HfMnAu₄ (space group C2/m), applied [010]–[100] shear of +3%
functional: HISS
magnetic moment per atom: 0.78 μ_B/atom

VZrS₃Te (space group P3m1), in the unit cell of HfZrS₃Te
functional: BLYP+SOC
magnetic moment per atom: 0.20 μ_B/atom

Ta2Re2S7Se (space group P3m1)
functional: HSE06+D3(BJ)
magnetic moment per atom: 0.26 μ_B/atom

Ce₂O₂Se (cerium oxyselenide) (space group P3̄m1)
functional: PBEsol
magnetic moment per atom: 0.40 μ_B/atom